- GaN, Rh substituting for Ga, charge -1, spin 3/2, about C3v symmetry, nucleus: Ga with 4 N at 1.90 to 1.97 Å, 3.19 Å from the atom with the most spin, mean of 3 alike: DD-PBE0 on HSE06 geometries quadrupole coupling eQVzz/h of ⁶⁹Ga -13.4 MHz, net spin on the atom (in its Voronoi cell) 0.007 electrons
- monoclinic Ga2O3, complex formed by Hf substituting for Ga and a Ga vacancy, charge -1, spin 1/2, on the Ga site with 4 O at a mean 1.84 Å and the Ga site with 4 O at a mean 1.84 Å, about Cs symmetry, nucleus: Ga with 4 O at 1.83 to 1.86 Å, 4.28 Å from the atom with the most spin: DD-PBE0 on HSE06 geometries (remark: this charge is never the stable one) quadrupole coupling eQVzz/h of ⁶⁹Ga 15.5 MHz, net spin on the atom (in its Voronoi cell) 0.000 electrons